First-principles data

At the MACE-MPA-0 (machine-learned potential) level, 3R-silver aluminum oxide (-1.6% uniaxial strain along [1-100]) shows an E_strain of 2.311 meV/atom and a uniaxial stress σ (positive in tension) of -4.061 GPa.

At the PET-MAD-S 1.6 (machine-learned potential) level, Ag6Cu in C2/m (+1.8% shear strain between [100] and [010]) shows an E_strain of 0.775 meV/atom and a shear component of the stress tensor of 0.830 GPa.

According to SevenNet-l3i5 (machine-learned potential), orthorhombic SnCu2Te3 in Imm2, #44 (+0.5% biaxial strain in the (010) plane) has an E_strain of 0.305 meV/atom and a mean in-plane normal stress in the tension-positive convention of 0.338 GPa.

At the DFT-r2SCAN level, rhombohedral AlIn6As6P in R3m, #160 (-3% biaxial strain in the (0001) plane, other dimensions held) shows an E_strain of 24.79 meV/atom and a mean in-plane normal stress in the tension-positive convention of -5.149 GPa.

At the DFT-PBEsol level, tetragonal Ga4Pb4GeS12 in P-42_1c, #114 (+3.6% biaxial strain in the (001) plane, other dimensions held) shows an E_strain of 12.99 meV/atom and a mean in-plane normal stress in the tension-positive convention of 2.229 GPa.

According to GFN1-xTB (tight binding), monoclinic Bi4Te4SeS in P2/m, #10 (-2.25% uniaxial strain along [010], other dimensions held) (remark: doubtful: it relaxed to a cell whose proportions differ from the given one's by over 8%) has an E_strain of 4.930 meV/atom and a uniaxial stress σ (positive in tension) of -2.623 GPa.

At the MS2 level, B1 yttrium mononitride (+1.5% uniaxial strain along [001], other dimensions held) shows an E_strain of 2.994 meV/atom and a uniaxial stress σ (positive in tension) of 4.599 GPa.

According to DFT-r2SCAN, tetragonal CdAg4La5 in P4/mmm, #123 (+2% biaxial strain in the (001) plane) (remark: doubtful) has an E_strain of 4.117 meV/atom.